DFT results

Crystal, Symmetry, Method, Result
CaPd4Ag2, "I4/mmm, no. 139", r2SCAN, mean Bader atomic volume of calcium 13.2 Å³; mean Bader atomic volume of palladium 19.4 Å³; mean Bader atomic volume of silver 16.6 Å³
TlBeCrTe3, P21/m, r2SCAN+rVV10, magnetic moment per atom 0.00 μB per atom